Within AM05, neutral interstitial B (B(i)) in NbTiB2 in Amm2 (28-atom cell) is found to have an average DOS within approximately ±0.4 eV of the Fermi level of 0.357 states/eV per atom. A neutral F interstitial defect (F(i)) in SnGe in F-43m (32-atom cell) was studied in SCAN (remark: doubtful), where its average DOS within approximately ±0.4 eV of the Fermi level equals 0.123 states/eV per atom. Within DFT (PBEsol), Co incorporated on the Ru sublattice (CoRu) (site 3 of 5) in Ru4Mo in P-6m2 (4.17% Co) is found to have an average DOS within approximately ±0.4 eV of the Fermi level of 0.942 states/eV per atom. A neutral missing Ti atom (VTi) in Ti2MgO4 in I41/amd (28-atom cell) was studied in PW91, where its average DOS within approximately ±0.4 eV of the Fermi level equals 0.483 states/eV per atom. Hf6Co3NiSi6 in Cm was studied in optB88-vdW, where its average DOS within approximately ±0.4 eV of the Fermi level equals 0.675 states/eV per atom. Cu incorporated on the Fe sublattice (CuFe) (next to 8 Co and 4 Pt) in Pt3Co3Fe2 in P-4m2 (12.5% Cu) was studied in DFT (PBEsol), where its average DOS within approximately ±0.4 eV of the Fermi level equals 0.999 states/eV per atom, its spin polarization around the Fermi energy equals -41.07 %, its net μ_spin per cell equals 44.4 μB and its maximum spin magnetic moment on a single atom equals 2.925 μB. Within DFT (PBE), S incorporated on the N sublattice (SN) in Sc3NTe3 in P-62m (1 in 4) is found to have an average DOS within approximately ±0.4 eV of the Fermi level of 0.255 states/eV per atom. CuPd in R-3m was studied in DFT (PBEsol) (remark: doubtful), where its average DOS within approximately ±0.4 eV of the Fermi level equals 0.652 states/eV per atom. Within DFT (PBE), a sheet of Nb4SeSTe6 is found to have an average DOS within approximately ±0.4 eV of the Fermi level of 0.717 states/eV per atom. Si incorporated on the Al sublattice (SiAl) (site 2 of 3) in Al5Mo in P6322 (1 in 30) was studied in DFT (LDA), where its average DOS within approximately ±0.4 eV of the Fermi level equals 0.215 states/eV per atom. A neutral missing S atom (VS) (site 1 of 4) in WTaS4 in P-3m1 (36-atom cell) was studied in vdW-DF-cx, where its average DOS within approximately ±0.4 eV of the Fermi level equals 0.282 states/eV per atom. In incorporated on the Mo sublattice (InMo) (site 2 of 3) in Mo3ZrTe8 in Pm (1 in 6) was studied in optB88-vdW, where its average DOS within approximately ±0.4 eV of the Fermi level equals 0.632 states/eV per atom. P incorporated on the S sublattice (PS) (next to 2 Mo and 1 Re) in ReMoS2Te2 in Imm2 (1 in 8) was studied in DFT (r2SCAN), where its average DOS within approximately ±0.4 eV of the Fermi level equals 0.451 states/eV per atom. Within DFT (PBE), Br incorporated on the S sublattice (Br(S)) (site 4 of 4) in VMoS4 in P-3m1 (12.5% Br) is found to have an average DOS within approximately ±0.4 eV of the Fermi level of 0.450 states/eV per atom, a spin polarization around the Fermi energy of -12.23 %, a net μ_spin per cell of 1.368 μB and a maximum spin magnetic moment on a single atom of 0.706 μB. Within revPBE, S substituting for P in SrCuP in P63/mmc (1 in 8) (remark: doubtful) is found to have an average DOS within approximately ±0.4 eV of the Fermi level of 0.216 states/eV per atom. Ti incorporated on the Ta sublattice (TiTa) in IrTaO4 in Pmn21 (1 in 4) was studied in DFT (r2SCAN), where its average DOS within approximately ±0.4 eV of the Fermi level equals 0.305 states/eV per atom. Bi incorporated on the Ti sublattice (BiTi) (site 1 of 2) in NbTi2HfN4 in P3m1 (1 in 8) was studied in DFT (PBE), where its average DOS within approximately ±0.4 eV of the Fermi level equals 0.411 states/eV per atom. Within DFT (PBEsol), O incorporated on the C sublattice (OC) in TiHfCSi in Pmn21 (12.5% O) is found to have an average DOS within approximately ±0.4 eV of the Fermi level of 0.463 states/eV per atom. Sc incorporated on the Hf sublattice (ScHf) (site 3 of 3) in NiCo4Hf5 in P4/mmm (10% Sc) was studied in MS2, where its average DOS within approximately ±0.4 eV of the Fermi level equals 0.607 states/eV per atom and its spin polarization around the Fermi energy equals 35.64 %. Within r²SCAN+D3(BJ), W2MoNbSe8 in Pmm2 is found to have an average DOS within approximately ±0.4 eV of the Fermi level of 0.305 states/eV per atom and an enthalpy of mixing ΔH_mix from the Pmm2 end members NbW3Se8 and NbMo3Se8 of 1.149 meV per atom. Ge incorporated on the Al sublattice (GeAl) (site 2 of 2) in D022 niobium trialuminide in I4/mmm (1 in 27) was studied in DFT (PBEsol), where its average DOS within approximately ±0.4 eV of the Fermi level equals 0.163 states/eV per atom. Within DFT (LDA), vanadium incorporated on the Pt sublattice in PtSSe in P-3m1 (1 in 8) is found to have an average DOS within approximately ±0.4 eV of the Fermi level of 0.293 states/eV per atom, a spin polarization around the Fermi energy of 25.40 %, a net μ_spin per cell of 1.461 μB and a maximum spin magnetic moment on a single atom of 1.323 μB. Within DFT (r2SCAN), Ge incorporated on the Sb sublattice (GeSb) (site 2 of 2) in In3PSb2 in P3m1 (5.56% Ge) is found to have an average DOS within approximately ±0.4 eV of the Fermi level of 0.086 states/eV per atom. A neutral missing Ge atom (VGe) (site 2 of 2) in Si3CGe2 in P3m1 (24-atom cell) was studied in DFT (r2SCAN), where its average DOS within approximately ±0.4 eV of the Fermi level equals 0.225 states/eV per atom.